Simulation summary

FeNiB2 in Amm2 was studied in DFT (r2SCAN), where its shear modulus G equals 155 GPa, its modulus of elasticity equals 388 GPa, its Poisson's ratio equals 0.25, its density equals 7.10 g/cm3, its bulk modulus −V(∂P/∂V) equals 260 GPa and its universal anisotropic index equals 0.17.
Within DFT (r2SCAN), LiNdTi2O6 in Pmc21 is found to have a shear modulus G of 72.3 GPa, a modulus of elasticity of 185 GPa, a Poisson's ratio of 0.28, a density of 5.06 g/cm3, a bulk modulus −V(∂P/∂V) of 138 GPa and a universal anisotropic index of 0.45.
Cs2LiVS4 in Fddd was studied in r²SCAN+rVV10, where its shear modulus G equals 7.8 GPa, its modulus of elasticity equals 20.4 GPa, its Poisson's ratio equals 0.31, its density equals 3.13 g/cm3, its bulk modulus −V(∂P/∂V) equals 17.2 GPa and its universal anisotropic index equals 1.6.
Within DFT (r2SCAN), La3Zn2Al3 in Cmcm is found to have a shear modulus G of 36.6 GPa, a modulus of elasticity of 89.4 GPa, a Poisson's ratio of 0.22, a density of 5.30 g/cm3, a bulk modulus −V(∂P/∂V) of 53.5 GPa and a universal anisotropic index of 0.43.
Sr6NiIr in C2/m was studied in r²SCAN+rVV10, where its shear modulus G equals 11.5 GPa, its modulus of elasticity equals 28.3 GPa, its Poisson's ratio equals 0.23, its density equals 3.96 g/cm3, its bulk modulus −V(∂P/∂V) equals 17.2 GPa and its universal anisotropic index equals 0.38.
Y2Sc3Sb2 in C2/m was studied in r²SCAN+rVV10, where its shear modulus G equals 42.7 GPa, its modulus of elasticity equals 106 GPa, its Poisson's ratio equals 0.25, its density equals 5.07 g/cm3, its bulk modulus −V(∂P/∂V) equals 69.2 GPa and its universal anisotropic index equals 0.53.
Within DFT (r2SCAN), Fe15Pd in Pm-3m is found to have a shear modulus G of 66.7 GPa, a modulus of elasticity of 178 GPa, a Poisson's ratio of 0.34, a density of 8.19 g/cm3, a bulk modulus −V(∂P/∂V) of 180 GPa and a universal anisotropic index of 1.0.
LaIrSi in P213 was studied in DFT (r2SCAN), where its shear modulus G equals 23.3 GPa, its modulus of elasticity equals 65.6 GPa, its Poisson's ratio equals 0.41, its density equals 9.05 g/cm3, its bulk modulus −V(∂P/∂V) equals 118 GPa and its universal anisotropic index equals 0.39.
ScTiN2 in R-3m was studied in DFT (r2SCAN), where its shear modulus G equals 193 GPa, its modulus of elasticity equals 462 GPa, its Poisson's ratio equals 0.20, its density equals 4.87 g/cm3, its bulk modulus −V(∂P/∂V) equals 254 GPa and its universal anisotropic index equals 0.00.
Pt3AuB in R-3m was studied in DFT (r2SCAN), where its shear modulus G equals 48.0 GPa, its modulus of elasticity equals 134 GPa, its Poisson's ratio equals 0.40, its density equals 18.1 g/cm3, its bulk modulus −V(∂P/∂V) equals 213 GPa and its universal anisotropic index equals 2.0.
Tm2Ni2In in Cmmm was studied in DFT (r2SCAN), where its shear modulus G equals 42.2 GPa, its modulus of elasticity equals 109 GPa, its Poisson's ratio equals 0.30, its density equals 9.80 g/cm3, its bulk modulus −V(∂P/∂V) equals 89.4 GPa and its universal anisotropic index equals 0.87.
Within DFT (r2SCAN), TaW5 in Cmmm is found to have a shear modulus G of 142 GPa, a modulus of elasticity of 367 GPa, a Poisson's ratio of 0.30, a density of 18.8 g/cm3, a bulk modulus −V(∂P/∂V) of 300 GPa and a universal anisotropic index of 0.05.